{"compound": "amorphous In-Ga-Zn oxide (In:Ga:Zn = 2:1:2)", "system": "O atom (neighbours Ga at 1.82 Å (which has 4 O), Zn at 1.88 Å (4 O), In at 2.13 Å (6 O)), defect-free, quenched sample 2", "method": "r²SCAN ΔSCF", "remark": "not checked against measurements; a learned potential made the glass", "core-level O 1s binding-energy shift (relative to its element's mean in the defect-free film) [eV]": 0.32}
{"compound": "otherwise H-covered Si(001)-2×1, with one C atom just under the site", "system": "reaction SiH2Cl2(g) → SiH2Cl* + Cl* (dissociative adsorption) at the two atoms of one dimer (bare Si and bare Si), 2.36 nm² cell", "method": "HSE06-D3(BJ)//r²SCAN+rVV10 with a ωB97M-V cluster correction", "remark": "r2SCAN+rVV10 missed its lab check on barriers", "activation barrier (from the adsorbed state) [eV]": 0.09, "transition-state energy (relative to the separated reactants) [eV]": -0.51, "reverse barrier [eV]": 2.08, "overall barrier (largest rise from any state to a later one) [eV]": 0.09}